Computed values

LaCoC2 [Amm2, No. 38]
functional: LDA
formation enthalpy: -0.3 eV/atom

Cs2Ni4Se3S [Amm2]
functional: r²SCAN
atomic volume: 22 Å^3/atom

BeCu2Br3Cl [Cm, No. 8]
functional: BEEF-vdW
atomic volume: 25 Å^3/atom

Rb2HgTe [Fm-3m], on the lattice of K2HgTe
functional: HSE06
computed smallest direct gap: 2.686 eV

BiSbIn2O6 [Pmn2_1, No. 31], under uniaxial strain of +2% in the [001] direction
functional: HSE06
computed smallest direct gap: 3.140 eV

Ga4N2PAs [I-42m, No. 121]
functional: SevenNet-l3i5 (machine-learned potential)
atomic volume: 16 Å^3/atom

YLu2F3Br6 [C2/m, No. 12]
functional: LDA
remark: doubtful: it includes the strain energy of another functional's geometry
enthalpy of mixing ΔH_mix from the Immm end members YFBr2 and LuFBr2: -0.012 meV atom⁻¹

C [Fd-3m, No. 227], under uniaxial strain of -2.4% in the [111] direction
functional: TPSS
computed smallest direct gap: 5.617 eV
measured: unstrained C (diamond, Fd-3m): smallest direct gap = 7.4 eV (300 K)

KSe4S4 [I-4]
functional: LDA
atomic volume: 28 Å^3/atom

In3AlSb4 [Pm, No. 6]
functional: evGW0@r2SCAN
computed smallest direct gap: 0.788 eV

AcRhH6 [R-3m, No. 166], (0001) biaxial strain, ε = -1%
functional: HSE06
min. optical phonon freq. at Γ (imag. as negative): 84.97 cm^-1

KAsF6 [R-3], -3% uniaxial strain along [0001]
functional: PBEsol
min. optical phonon freq. at Γ (imag. as negative): 21.66 cm^-1
ε∞ (isotropic average): 2.009
zero-frequency electronic refractive index (directional average): 1.417
birefringence (ne − no): 0.020

RbBaHgSb [F-43m], on the lattice of KBaHgSb
functional: HSE06
computed Eg: 1.2 eV

Ag3Cu [I4/mmm]
functional: EAM (force field)
min. optical phonon freq. at Γ (imag. as negative): 113.0 cm^-1

Sr2STe [R3m, No. 160]
functional: r²SCAN
atomic volume: 33 Å^3/atom

CdPbGe2P4 [I-4, No. 82]
functional: r²SCAN
remark: doubtful: the cell and its end members may not have kept one structure
enthalpy of mixing ΔH_mix from the I-42d end members CdGeP2 and PbGeP2: 72.12 meV atom⁻¹

LiNbS3 [R3c, No. 161]
functional: r²SCAN
electron band mass: 0.73 m_e

CdZn3S2Se2 [R3m, No. 160]
functional: PBEsol
remark: without LO-TO splitting
highest Γ-point phonon frequency: 319 cm^-1

Na8SeS3 [Pm-3m, No. 221]
functional: r²SCAN
electron band mass: 0.30 m_e

Al8P4As3Sb [P3m1, No. 156], under uniaxial strain of -2.25% in the [11-20] direction
functional: r²SCAN
atomic volume: 22 Å^3/atom

YGaF6 [Fm-3m, No. 225]
functional: HSE06
formation enthalpy: -3.6 eV/atom

SrCa3Ge4 [Cm, No. 8], under uniaxial strain of -1% in the [100] direction
functional: OFR2
density of states N(E) averaged over approximately EF ± 0.2 eV: 0.387 states/eV per atom

Ta2Co [I4/mcm, No. 140], (110) biaxial strain, ε = +1%
functional: PBEsol
remark: without LO-TO splitting
highest Γ-point phonon frequency: 322 cm^-1

BiAsSe3 [R3m], at 3 GPa
functional: r2SCAN+D3(BJ)
computed Eg: 0.4 eV

In4GaP3Sb2 [Imm2, No. 44]
functional: PBEsol
min. optical phonon freq. at Γ (imag. as negative): 29.69 cm^-1
lattice thermal conductivity at 300 K, averaged over x, y and z: 7.999 W/(m K)
isotopically pure lattice thermal conductivity κ_pure at 300 K, averaged over x, y and z: 8.039 W/(m K)

YPd2Al [P6_3/mmc, No. 194]
functional: r²SCAN
formation enthalpy: -1.0 eV/atom

TaWSe3Te [P3m1, No. 156], +4.5% [0001]/[1-100] shear strain
functional: rMS-RPBEl
density of states N(E) averaged over approximately EF ± 0.2 eV: 0.547 states/eV per atom

Ag3TiF7 [R3m], +2% uniaxial strain along [11-20], other dimensions held
functional: r²SCAN
remark: without LO-TO splitting
highest Γ-point phonon frequency: 543 cm^-1

PdFeOTe [P4/nmm], at 1.5 GPa
functional: N12-SX
computed Eg: 0.0 eV

Si3C2Ge [I-4m2, No. 119], (100) biaxial strain, ε = +1.5%
functional: N12
density of states N(E) averaged over approximately EF ± 0.2 eV: 0.202 states/eV per atom
elastic strain energy: 2.989 meV atom⁻¹
avg. in-plane stress (+ = tension): 0.834 GPa

Lu2BiAsO8 [C2, No. 5], biaxially strained by +2.4% in the (001) plane, cell otherwise fixed
functional: r²SCAN
min. optical phonon freq. at Γ (imag. as negative): 59.98 cm^-1
ε∞ (isotropic average): 4.660
zero-frequency electronic refractive index (directional average): 2.159

RhCoAl2 [Fm-3m, No. 225]
functional: LDA
computed Eg: 0.0 eV